Within HSE06, HfBe2 (space group P6/mmm) (+1.5% uniaxial strain along [11-20]) is found to have a computed band gap of 0.00 eV.

Within r2SCAN, InSbS2 (space group C2/m) is found to have a density of 4.659 g/cm³, a mean distance to the nearest neighbour of 2.541 Å, a lattice constant a of 16.68 Å, a lattice constant b of 3.958 Å, a lattice constant c of 6.503 Å and a β of the conventional cell of 93.16 °.